Calculated properties

Hf2TaSn2Se10 (C2/m), sheet, 1 layer; r2SCAN+D3(BJ); work function 5.48 eV
hexagonal InHf5 (P-62m), (10-10) surface, 9.4 Å thick layer; DFT-LDA; work function 2.97 eV
orthorhombic Ni2KSb2P2 (Immm), (100) surface, 12.6 Å thick layer; DFT-LDA; work function 4.11 eV
Ti5In4 (I4/mmm), (110) surface, 21.4 Å film; r2SCAN meta-GGA; work function 4.54 eV
Ca6AuAg (I4/mmm), (100) surface, 5.2 Å film; DFT (PBEsol); work function 2.72 eV
AlCo2Si, (110)-oriented film, around 8 Å in thickness, indices relative to the ordered structure's axes, outermost Al exchanged for Zn; r2SCAN meta-GGA (remark: doubtful); work function 4.97 eV
tetragonal Pd2NpSi2 (I4/mmm), (100) surface, 4.0 Å thick layer; DFT-LDA (remark: not the ground state); work function 4.42 eV
VZr2Te6, neutral Te vacancy (Vac(Te)) (next to 2 V and 1 Zr) in a sheet, calculated in a cell of 27 atoms; TM; work function 4.78 eV